Computed values

[PBE0] alpha-selenious anhydride, -3.6% uniaxial strain along [100]: calculated smallest direct gap = 5.918 eV, median energy of the optical transitions = 9.440 eV
[r2SCAN meta-GGA] Ru3Ta3W2 [Imm2, orthorhombic]: volume = 15.9 Å³/atom